Simulation summary

Calculations on gaseous AgCl(NH3)⁺ (doublet, cation of: amminechlorosilver) with ωB97X-D3(BJ) yield an internuclear separation R(Ag–Cl) of 2.349 Å, an internuclear separation R(Ag–N) of 2.162 Å and an angle Cl-Ag-N of 180 °.
Calculations on gaseous AgCl(CO)⁺ (doublet, cation of: carbonylchlorosilver) with ωB97X-D3(BJ) yield an internuclear separation R(Ag–Cl) of 2.412 Å, an internuclear separation R(Ag–C) of 2.133 Å and an angle C-Ag-Cl of 180 °.
Calculations on gaseous AgCl(PH3)⁺ (doublet, cation of: chloro(phosphine)silver) with ωB97X-D3(BJ) yield an internuclear separation R(Ag–Cl) of 2.413 Å, an internuclear separation R(Ag–P) of 2.385 Å and an angle Cl-Ag-P of 180 °.
Calculations on gaseous AgCl(CNMe)⁺ (doublet, cation of: chloro(methyl isocyanide)silver) with ωB97X-D3(BJ) yield an internuclear separation R(Ag–Cl) of 2.372 Å, a r(Ag-C) (center to ligand) of 2.091 Å and an angle C-Ag-Cl of 179 °.